First-principles data

When the gas-phase reaction Al(N(CH3)2)2(CH3O) → AlH(N(CH3)2)2 + HCHO is calculated with CCSD(T)//PBE0-D3(BJ) (remark: the same calculation in ωB97M-V missed its lab check on main-group barriers), the activation enthalpy at 298 K (one step) is 211.6 kJ/mol.

When the gas-phase reaction Hf(N(CH3)2)3Cp + SiH3OH → Hf(N(CH3)2)3(OSiH3) + CpH (second reactant: a molecular model of a lone silanol, in its smallest model; surface modeled: silica) is calculated with ωB97M-V//ωB97X-D3(BJ) (remark: not checked against measurements), the activation enthalpy ΔH‡ at 298 K for the singlet pathway from isolated reactants is 45.9 kJ/mol.

When the gas-phase reaction SnMe4 + HF → SnMe3F + CH4 is calculated with PBE0-D3(BJ) (remark: not checked against measurements; the barrier from the reactants' complex may be much higher), the enthalpy of activation, ΔH‡, at T = 298 K for a single step, with separated reactants as the zero of enthalpy is 78.8 kJ/mol and the ΔS‡ (298 K, 1 bar), one step, relative to separated reactants is -130 J/(mol K).

When the gas-phase reaction CH2NH → HCN + H2 is calculated with ωB97M-V//PBE0-D3(BJ) (remark: this method missed its lab check on main-group barriers), the activation enthalpy at 298 K (one step) is 403.9 kJ/mol.